{"formula": "Fe2CoRuP2", "sg": "Pmc21", "xc": "r2SCAN + SOC", "MAE density [MJ/m³]": 0.22, "magnetocrystalline anisotropy energy [meV per magnetic atom]": 0.031, "magnetocrystalline anisotropy field μ₀H_A [T]": 0.76, "magnetic hardness parameter κ": 0.72, "theoretical limit of the magnetic energy product (BH)_max [kJ/m³]": 107, "spin magnetization [T]": 0.73}